Computed values

Task: estimate the rSCAN result for MnFePtCo (Pmmm) ((100) plane strained biaxially by +1%) (remark: doubtful: it relaxed to a cell whose proportions differ from the given one's by over 8%).
Answer: magnetic moment 0.00 μ_B/atom

Q: What does PET-MAD-S 1.6 (machine-learned potential) give for kyanite (Al2SiO5) (P-1) (uniaxial [001] strain of +3%)?
A: The energy relative to the unstrained structure is 7.496 meV atom⁻¹ and the applied uniaxial stress (σ > 0 for tension) is 8.738 GPa.

Task: estimate the DFT-PBE result for SbNbCl8 (C2/m).
Answer: average DOS within approximately ±0.2 eV of the Fermi level 0.271 states/eV per atom

Q: What does RPBE give for Pd?
A: The average DOS within approximately ±0.2 eV of the Fermi level is 2.304 states/eV per atom and the mean Fermi velocity ⟨vF⟩ is 2.592 10⁵ m/s.

Task: estimate the PBE+D3(BJ) result for Sb2As2Se3Te3 (Pm).
Answer: shortest Te–X distance (X in the first shell) 2.629 Å and largest Te–ligand distance in the first coordination shell 3.265 Å

Q: What does optB88-vdW give for HfV4C3 (P6_3/mmc)?
A: The average DOS within approximately ±0.4 eV of the Fermi level is 0.712 states/eV per atom.

Task: estimate the DFT-r2SCAN result for PdCu5Sn2 (Pm) (uniaxial [100] strain of +0.5%).
Answer: average DOS within approximately ±0.2 eV of the Fermi level 0.289 states/eV per atom, energy relative to the unstrained structure 0.143 meV atom⁻¹ and applied uniaxial stress (σ > 0 for tension) 0.537 GPa

Task: estimate the DFT-PBE result for TaW4N5 (P-6m2) (remark: doubtful: it includes the strain energy of another functional's geometry).
Answer: ΔEf -0.28 eV per atom

Q: What does DFT-HSE06 give for CdMgHg2STe3 (Amm2) (remark: doubtful: it includes the strain energy of another functional's geometry)?
A: The total-energy difference E − E(ordered Pm) is 0.209 meV atom⁻¹.

Q: What does DFT-PBE give for SbNi2AlO6 (R3) ((0001) plane strained biaxially by +2%)?
A: The magnetic moment is 0.00 μ_B/atom.

Task: estimate the DFT-PBE result for Tl2ZnCl4 (P2_1) (fixed Tl2ZnBr4 cell).
Answer: calculated lowest direct bandgap 3.944 eV

Task: estimate the DFT-PBE result for monoclinic ZrO2 (P2_1/c).
Answer: total energy with respect to the Pca21 structure -25.17 meV atom⁻¹